Computed values

## RhSeI (P63mc)
vdW-DF3-opt2 results
formation energy from the elements: -0.29 eV atom⁻¹

## Ge grown at 900 °C and doped with Al to 10^19.23 cm⁻³
Our DFT code (r2SCAN) results
log10 of the p-type carrier density in 1/cm³: 19.23
log10 of the solubility limit in cm⁻³: 20.84

## CsSn2(0001) surface (P-3m1), alternate slab termination
PBE results
surface energy: 0.32 J/m2

## MgZn4Cl10 (R-3m)
r2SCAN+rVV10 results
net magnetization: 0.00 μB per atom

## UPS (P4/nmm)
r²SCAN results
density: 8.33 g/cm³
energy relative to competing phases: -77 meV atom⁻¹
cohesive energy E_c: 5.41 eV atom⁻¹
total DOS at the Fermi energy: 0.46 per eV per atom

## Y2GeI2 (R-3m)
r2SCAN+rVV10 results
density: 5.14 g/cm³
energy relative to competing phases: -58 meV atom⁻¹
cohesive energy E_c: 4.57 eV atom⁻¹

## CsNa4LaO4 (P-3m1)
r²SCAN results
cell volume per atom: 18.0 Å³ per atom

## Tl in the Cu matrix at 245 °C
PBEsol barriers and modes in the five-frequency model results
base-10 logarithm of the solute diffusivity D in cm²/s: -19.32

## half-Heusler ZrPdPb (F-43m)
r2SCAN+rVV10 results
formation energy from the elements: -0.63 eV atom⁻¹

## O3-NaScO2
r²SCAN results
hole self-trapping energy: 0.36 eV
depth of the in-gap state of the self-trapped hole: 1.36 eV

## WS2 doped to 10^18.15 cm⁻³ with niobium and grown at 575 °C with the anion chemical potential a fraction 0.7 of the way from the anion-poor to the anion-rich limit
Our DFT code (r2SCAN) results
log10 of the p-type carrier density in 1/cm³: 17.66
acceptor energy level: 0.110 eV
log10 of the solubility limit in cm⁻³: 20.39
thermodynamic supersaturation: -0.845 eV

## Ti(SO3)(SO4) (R3)
G0W0 with spin-orbit coupling results
calculated E_g: 4.63 eV

## monoclinic copper(II) fluoride
r²SCAN results
density: 4.90 g/cm³
energy relative to competing phases: -197 meV atom⁻¹
cohesive energy E_c: 3.72 eV atom⁻¹
expt.: density 4.85 g/cm³, cohesive energy 3.55 eV per atom (heats of formation)

## MoS2, doped with 10^19.5 cm⁻³ Nb, grown at 1100 °C with anion share 1
Our DFT code (r2SCAN) results
remark: an upper limit
log10 of the compensating charge concentration in cm⁻³: 12

## aluminum oxybromide (Pca21)
r2SCAN+rVV10 results
net magnetization: 0.00 μB per atom

## ZnTe doped to 10^20.5 cm⁻³ with lithium and grown at 1000 °C with the anion chemical potential a fraction 1 of the way from the anion-poor to the anion-rich limit
VASP (PBEsol with hybrid band edges) results
remark: in holes, at the solubility limit
common logarithm of the doping limit per cubic centimetre: 18.93